Computed values

According to PET-OMat-S (machine-learned potential), MgHg$_{6}$Se$_{5}$Te$_{2}$ (space group R3m) has a shear modulus (Hill average) of 13.82 GPa, a Young's modulus (Hill average) of 37.00 GPa, an elastic constant C11 of 60.69 GPa, an elastic constant C12 of 27.96 GPa, an elastic constant C13 of 25.03 GPa and an elastic constant C33 of 66.34 GPa.